1. Ta4Nb3Sn in P4/mmm, no. 123: DFT (r2SCAN) G 59.2 GPa, E-modulus 160 GPa, Poisson ratio (ν) 0.35, theoretical density 12.6 g/cm³, B 181 GPa, universal anisotropy 0.09
2. LaMgSi2 in I41/amd: DFT (r2SCAN) resistivity–mean free path product along the worst axis 57.9 ×10⁻¹⁶ Ω m²
3. TiV2Mo5 in I4/mmm, no. 139: DFT (r2SCAN) bare intraband plasma frequency ħω_p 7.41 eV, lowest plasmon energy 11.21 eV, plasmonic figure of merit −ε′/ε″ at 633 nm 0.12, solar-weighted absorptance of an optically thick sample 32 %, VLT (10 nm film) 15 %, spectral extent of optical hyperbolicity 0.00 eV
4. ZrCrAl5 in P4/mmm, no. 123: DFT (r2SCAN) resistivity–mean free path product along the worst axis 15.5 ×10⁻¹⁶ Ω m², current spin polarization -11 %
5. Ag2SnTeS2 in Cmc21, no. 36: r2SCAN+rVV10 conduction-band density-of-states effective mass 0.10 m0, electron effective density of states (Nc) at 300 K 8.2e+17 per cm³, CB1–CB2 separation 0.66 eV, mh* 0.76 m0, hole DOS effective mass 1.3 m0, 300 K effective density of valence-band states NV 3.7e+19 per cm³
6. TlGdSe2 in R-3m: r2SCAN+rVV10 theoretical Eg^dir 1.51 eV, theoretical Eg (with SOC) 1.40 eV
7. Ba2CuO3 in Immm, no. 71: DFT (r2SCAN) maximum spin moment within an atomic sphere 0.41 μ_B
8. Sr3In in P4/mmm, no. 123: DFT (r2SCAN) theoretical energy gap 0.00 eV
9. Pd14SnTe in P4/mmm: DFT (r2SCAN) density of states at the Fermi level with spin-orbit coupling 0.77 per eV per atom
10. Sr3Ce2ThP6 in C2/m, no. 12: r2SCAN+rVV10 conduction-band density-of-states effective mass 21 m0, electron effective density of states (Nc) at 300 K 2.4e+21 per cm³, CB1–CB2 separation 0.00 eV, mh* 1.1 m0, hole DOS effective mass 1.8 m0, 300 K effective density of valence-band states NV 6e+19 per cm³
11. Tl3Cd2NiF9 in P-3m1, no. 164: r2SCAN+U per-atom electron population of the occupied Tl(6s) states 1.9, DOS-weighted average of E − E_VBM over occupied Tl 6s states -2.08 eV, per-atom electron population of the occupied Tl(6p) states 0.5, DOS-weighted average of E − E_VBM over occupied Tl 6p states -2.90 eV, per-atom electron population of the occupied Cd(4d) states 9.9, DOS-weighted average of E − E_VBM over occupied Cd 4d states -5.65 eV
12. Mg4RhPt2 in R-3m, no. 166: DFT (r2SCAN) reflectance at 450 nm 54 %, reflectance at 550 nm 64 %, reflectance at 633 nm 63 %, reflectance at 650 nm 63 %